Formula, Space group, Theory, Remark, Formation energy referenced to the P63/mmc phases of AuBi and AuIn [meV per atom]
Au6In5Bi, R32, r2SCAN, doubtful, -2.628